DFT results

GGA-PBEsol run on Fe6Al2O (Fm-3m) finished: volume = 11 Å³ per atom
r²SCAN run on B3AlN3As (Pmm2) finished: volume = 10 Å³ per atom
r²SCAN+SOC run on La3RhTe2 (I4/mmm) finished: volume = 32 Å³ per atom
GGA-PBEsol run on In2AsP (Imma) finished: volume = 21 Å³ per atom